Calculated properties

crystal & case & functional & remark & zinc 2p core-level binding energy minus its mean value in the film without defects [eV] \\
\hline
a-InGaZnO$_{4}$ obtained at a quenching rate of 270 K ps⁻¹ & Zn atom (neighbours O at 1.89, 1.92, 2.15 and 2.38 Å; nearest metal Zn at 3.03 Å; 1.73 Å from the defect) at an O vacancy (charge +2; the missing O was bonded to 1 In, 1 Ga and 1 Zn; nearest metals Zn at 1.7 Å, In at 2.1 Å, Ga at 2.9 Å, Zn at 3.2 Å and Zn at 3.5 Å) & LAK ΔSCF on r²SCAN geometries & not checked against measurements; a learned potential made the glass; includes a lasting rearrangement of the glass; without the cell's charged background, about 0.2 eV higher per unit of positive charge & 0.80 \\